* reaction Mo(CH2CHCH2)Cp(CO)2* + O* → MoCp(CO)2* + CH2CH(CH2)O* on Mo(321): harmonic transition-state theory on optB88-vdW//rev-vdW-DF2 (remark: the same calculation in rev-vdW-DF2 missed its lab check on barriers; the barrier may be far too high, as the path may not begin at the reactant's lowest pose; only an estimate, as no saddle converged) log10 of the forward rate coefficient in s⁻¹ per surface site at 200 °C, for unit coverages of the reactants -20.2, log10 of the forward rate coefficient in s⁻¹ per surface site at 300 °C, for unit coverages of the reactants -14.3, log10 of the forward rate coefficient in s⁻¹ per surface site at 400 °C, for unit coverages of the reactants -10.2, log10 of the reverse rate constant in s⁻¹ at 300 °C, per site at unit coverages -10.2